DFT results

crystal & symmetry & system & method & remark & result \\
\hline
rhombohedral SnIn2CaO6 & R3 & +1.5% equibiaxial strain in (10-10), other strain components zero & r²SCAN & - & lowest zone-center optical phonon frequency (negative if imaginary) 130.0 cm^-1; ε∞ (isotropic average) 4.127; polarization-averaged long-wavelength refractive index 2.031 \\
monoclinic GaAlSb2O8 & P2 & - & GGA-PBEsol & - & lowest zone-center optical phonon frequency (negative if imaginary) 167.2 cm^-1; ε∞ (isotropic average) 4.456; polarization-averaged long-wavelength refractive index 2.111 \\
tetragonal CuAg3 & I4/mmm & - & GGA-PBEsol & - & lowest zone-center optical phonon frequency (negative if imaginary) 111.0 cm^-1 \\
tetragonal Al2Ag2La & I4/mmm & - & vdW-DF3-opt2 & - & lowest zone-center optical phonon frequency (negative if imaginary) 57.52 cm^-1 \\
Pb8SSe3Te4 & R-3m & - & r²SCAN & - & lowest zone-center optical phonon frequency (negative if imaginary) -28.20 cm^-1 \\
hexagonal Ti2Se & P63/mmc & fixed Ti2S cell & GGA-PBEsol & - & lowest zone-center optical phonon frequency (negative if imaginary) 105.6 cm^-1 \\
tetragonal GaInLa2 & P4/mmm & - & GGA-PBEsol & - & lowest zone-center optical phonon frequency (negative if imaginary) 76.38 cm^-1 \\
rhombohedral Y2TeH4 & R-3m & - & GGA-PBEsol & - & lowest zone-center optical phonon frequency (negative if imaginary) 111.8 cm^-1 \\
monoclinic InAlCd4Sr2Si2 & C2 & - & r²SCAN & - & lowest zone-center optical phonon frequency (negative if imaginary) 49.99 cm^-1 \\
Ta6IrPd & I4/mmm & - & PET-OMat-S (machine-learned potential) & - & lowest zone-center optical phonon frequency (negative if imaginary) -27.52 cm^-1 \\
triclinic tungsten tetrachloride oxide & P-1 & - & PET-OMAD-S+D3(BJ) (machine-learned potential) & - & lowest zone-center optical phonon frequency (negative if imaginary) 39.40 cm^-1 \\
trigonal SnHf2S3Se3 & P3m1 & (0001) biaxial strain, ε = +1.5% & rVV10 & - & lowest zone-center optical phonon frequency (negative if imaginary) 18.70 cm^-1 \\
monoclinic molybdenum diarsenide & C2/m & (001) biaxial strain, ε = +0.8% & GGA-PBEsol & - & lowest zone-center optical phonon frequency (negative if imaginary) 137.8 cm^-1 \\
tetragonal GaCuHf4 & I422 & fixed Ta4CuGa cell & HSE & - & lowest zone-center optical phonon frequency (negative if imaginary) 78.60 cm^-1 \\
monoclinic BiFeTe & P21/c & - & PET-OMat-S (machine-learned potential) & doubtful: the cells may differ in a second way, such as a distortion that only some of them made, so their differences needn't come from the stated change & lowest zone-center optical phonon frequency (negative if imaginary) 58.83 cm^-1 \\
alpha-Bi2SeO5 & - & (001) biaxial strain, ε = +3% & r2SCAN+D3(BJ) & - & lowest zone-center optical phonon frequency (negative if imaginary) 17.20 cm^-1 \\
monoclinic AlIn3N3As & Cm & - & MACE-MPA-0 (machine-learned potential) & - & lowest zone-center optical phonon frequency (negative if imaginary) 60.32 cm^-1 \\
orthorhombic RhAlMo2 & Cmmm & - & GGA-PBEsol & - & lowest zone-center optical phonon frequency (negative if imaginary) 80.67 cm^-1 \\
hexagonal copper(II) sulphide & P63mc & - & GGA-PBEsol & - & lowest zone-center optical phonon frequency (negative if imaginary) 24.32 cm^-1 \\
Pd7In & I4/mmm & +2% uniaxial strain along [100] & GFN1-xTB (tight binding) & - & lowest zone-center optical phonon frequency (negative if imaginary) 72.55 cm^-1 \\
orthorhombic NbHfC2 & Pmmn & - & GGA-PBEsol & - & lowest zone-center optical phonon frequency (negative if imaginary) 137.5 cm^-1; electron-phonon mass enhancement parameter λ 0.623; 300 K electron mean free path 5.184 nm \\
tetragonal GaIrMn & I4mm & fixed MnCoGa cell & GGA-PBEsol & - & lowest zone-center optical phonon frequency (negative if imaginary) 185.7 cm^-1 \\
orthorhombic PdCoRuW & Pmmm & - & PET-OMat-S (machine-learned potential) & - & lowest zone-center optical phonon frequency (negative if imaginary) 56.89 cm^-1 \\
tetragonal NiRh2YB & P4/mmm & +1% strain applied along the [100] axis & PET-MAD-S 1.6 (machine-learned potential) & - & lowest zone-center optical phonon frequency (negative if imaginary) 67.18 cm^-1 \\
triclinic strontium hafnium selenide & P-1 & - & r²SCAN & - & lowest zone-center optical phonon frequency (negative if imaginary) 22.57 cm^-1 \\
Sr2Ag & Pnnm & at 4 GPa & AM05 & - & lowest zone-center optical phonon frequency (negative if imaginary) 15.67 cm^-1 \\
NbMo4Pt2Rh & P-4m2 & - & HSE & - & lowest zone-center optical phonon frequency (negative if imaginary) 98.89 cm^-1 \\
monoclinic TiHfZnMgN4 & P2/m & (001) biaxial strain, ε = +2.4% & GGA-PBEsol & - & lowest zone-center optical phonon frequency (negative if imaginary) -228.3 cm^-1 \\
tetragonal Ni4Cr & I4/m & fixed MoNi4 cell & r²SCAN & - & lowest zone-center optical phonon frequency (negative if imaginary) 179.1 cm^-1 \\
tetragonal NiNdSi3 & I4mm & - & SevenNet-0 (machine-learned potential) & - & lowest zone-center optical phonon frequency (negative if imaginary) 74.19 cm^-1 \\
rhombohedral GaBa & R-3m & - & r²SCAN & - & lowest zone-center optical phonon frequency (negative if imaginary) 38.52 cm^-1 \\
orthorhombic GaInZn2Ag4 & Cmmm & ε = +1.5% along [001], all other strain components zero & GGA-PBEsol & - & lowest zone-center optical phonon frequency (negative if imaginary) 16.57 cm^-1 \\